{"compound": "CaMg2CdTeSe3", "space_group": "Immm, #71", "method": "rMS-RPBEl", "conduction-band effective mass [m_0]": 0.32}